According to HSE06 with spin–orbit coupling, an InₓAl₁₋ₓSb (x = 0.0625)/In₀.₅₆₂₅Ga₀.₄₃₇₅As₀.₁₈₇₅Sb₀.₈₁₂₅ heterostructure, (001) orientation, at the in-plane lattice constant of GaSb has an electron barrier from the first layer into the second of -0.797 eV, a hole barrier from the first layer into the second of -0.392 eV, a theoretical first layer's gap of 1.402 eV and a theoretical second layer's gap of 0.213 eV.
According to r²SCAN with HSE06 band edges, Si (100) contacted by YGe has an electron barrier of 0.28 eV and a hole barrier of 0.84 eV.